Simulation summary

Compound & Case & Method & Remark & E$_{final}$ (ref. neutral site + isolated H atom) [eV] \\
\hline
V_O near the SiO$_{2}$/Al$_{0.25}$Ga$_{0.75}$N interface on the polar faces of Al$_{0.25}$Ga$_{0.75}$N & 5.9 Å into the amorphous SiO2 from interface 1, the metal face, (0001), of Al0.25Ga0.75N against SiO2, total charge 0, reaction: among the atoms of Si-Si + a free H atom, a step that forms Si-H & RPBE & one path at one site in one model; not checked against measurements & -2.71 \\
an O vacancy near the interface of amorphous SiO2 on monolayer MoS2 & 4.5 Å into the amorphous SiO2 from interface 1, total charge 0, reaction: Si-Si + a free H atom → Si• + H-Si, or a bridge of H & r2SCAN+rVV10 & one path at one site in one model; may include a change elsewhere in the stack; not checked against measurements & -0.88 \\